Calculated properties

We ran DD-RSH-CAM on a B substitutional on S in greenockite (cadmium monosulfide) (remark: a further charge may be stable) and found that its highest stable charge q is 3 e and its q_min (lowest stable charge state) is -1 e.

We ran DD-RSH-CAM on a Ru substitutional on Y in trigonal yttrium oxide fluoride (remark: a further charge may be stable) and found that its highest stable charge q is 3 e and its q_min (lowest stable charge state) is -3 e.